r2SCAN+D3(BJ) predicts that a sheet of Bi2Sb4SeTe8 (space group Cm, #8) (2 ML) (remark: doubtful) has a VBM depth below vacuum of 4.9 eV.